Simulation summary

formula & space group & method & remark & density of states N(E) averaged over approximately E$_F$ ± 0.4 eV [states/eV per atom] \\
\hline
O7 P1 Rh3 & R3m & DFT-PBEsol & doubtful: the average over energy may be far from the value at the Fermi level itself, and can even change the other way & 0.518 \\